{"compound": "solid Cr(hmds)2(tmeda)", "system": "molecular solid crystallizing in C2/c, primitive cell containing 4 formula units", "method": "rev-vdW-DF2", "mean Cr–N bond distance [angstrom]": 2.151, "shortest nonbonded H...H distance between molecules [angstrom]": 2.17, "shortest intermolecular d(C···H) [angstrom]": 2.79, "shortest nonbonded C...C distance between molecules [angstrom]": 3.59}